Simulation summary

- lithium tantalum vanadium nitride Li$_{2}$TaVN$_{4}$ (space group C2/m): DFT-LDA avg. NN distance at the V site (6 neighbors) 1.982 Å
- VPt3Se8 (space group P2/m): PBE+D3(BJ) avg. NN distance at the V site (6 neighbors) 2.526 Å